Calculated properties

Within r2SCAN+rVV10, Y2MgTe4 (yttrium magnesium telluride) (No. 166) is found to have a density of 5.27 g cm⁻³, an energy relative to competing phases of 72 meV atom⁻¹ and a cohesion energy of 4.36 eV/atom. Within r2SCAN+rVV10, the (111) surface of L12 ScPt3 (Pm-3m) is found to have a surface energy of 2.32 J m-2. Within DFT (r2SCAN), NaLuS2 (R-3m) is found to have a theoretical minimum vertical gap between the valence and conduction bands of 3.67 eV. Within DFT (r2SCAN), lead(II) molybdate (PbMoO4) (No. 198) is found to have a theoretical electronic band gap of 4.27 eV. CaCu5-type YCu5 (P6/mmm) was studied in DFT (r2SCAN), where its density equals 7.74 g cm⁻³, its energy relative to competing phases equals -34 meV atom⁻¹, its cohesion energy equals 4.13 eV/atom and its density of states at the Fermi level equals 0.47 per eV per atom. Within DFT (r2SCAN), intermetallic LuAcPt (No. 139) is found to have a net spin moment of 0.00 μB/atom. Within DFT (r2SCAN), PrNi2Sb2 (praseodymium nickel antimonide) (No. 129) (remark: 4f moments left out) is found to have a net spin moment of 0.00 μB/atom. Ni4B3 (Pnma) was studied in DFT (r2SCAN), where its ΔHf equals -0.28 eV/atom. In the lab, it shows a formation enthalpy of -179.1 kJ/mol (orthorhombic, 298 K). The (0001) facet of Lu2AcCu3Si3 (lutetium actinium copper silicide) (No. 187) was studied in DFT (r2SCAN), where its surface energy equals 1.43 J m-2. Tl2CdCl4 (Cmce) was studied in hybrid DFT (HSE06), where its theoretical electronic band gap equals 3.87 eV. Cl–Si–O–Si–F dimers was studied in VASP (PBE, half hole), where its Si 2p chemical shift for the right-hand atom equals 1.84 eV. BaGaGeH (No. 156) was studied in r2SCAN+rVV10, where its volume per atom equals 20.9 Å³ per atom. Mg2HfTa6O11 (magnesium hafnium tantalum oxide) (No. 164) was studied in DFT (r2SCAN), where its ΔHf equals -2.64 eV/atom. Tb3Th3Al12H (terbium thorium aluminum hydride) (No. 156) (treated as non-magnetic) was studied in DFT (r2SCAN), where its density equals 6.25 g cm⁻³ and its density of states at the Fermi level equals 0.206 per eV per atom. BP, doped with 10^19.6 cm⁻³ Be, grown at 1050 °C with anion share 0.5 and 10^−1 bar of hydrogen, annealed at 600 °C was studied in VASP (PBEsol with hybrid band edges), where its log10 of the free hole concentration p in cm⁻³ equals 19.59, its acceptor ionisation energy equals 0.0792 eV and its supersaturation in energy terms equals 0.447 eV. Within HSE06, with the vacuum from r2SCAN+rVV10, the TlSbO2(010) surface (No. 15) is found to have a HSE06 ionization potential of 4.83 eV and an EA (HSE06, most stable surface) of 3.04 eV.